Computed values

substitutional Al at a Si dangling-bond site back-bonded to three N atoms near the SiO2/Si3N4 interface, 2.0 Å into the amorphous Si3N4 from interface 1
functional: r2SCAN
remark: one site in one model; one charge is only metastable; the glass itself may hold the carrier; a nearby site is lower; a lower state of another sort isn't counted; the same calculation in HSE06 missed its lab check
-1/-2 CTL referenced to the VBM of amorphous Si3N4: 3.64 eV